DFT results

Crystal & Space group & Case & Theory & Remark & Result \\
\hline
orthorhombic Ag$_{2}$CuPS$_{4}$ & No. 31 & - & r2SCAN meta-GGA & - & magnetic moment per atom 0.0 μB/atom \\
cubic Ba$_{2}$DyBiO$_{6}$ & No. 225 & - & HSE06 hybrid DFT & 4f levels left out & theoretical minimum direct band gap 3.75 eV; theoretical band gap including spin-orbit coupling 3.76 eV \\
rhombohedral Cu$_{11}$Mn$_{13}$O$_{32}$ & No. 155 & - & r2SCAN+U & - & magnetic moment per atom 0.5 μB/atom \\
monoclinic Pd$_{4}$B & No. 15 & (11$\bar{1}$)-oriented surface & RPBE & - & surface energy σ 1.1 J/m^2 \\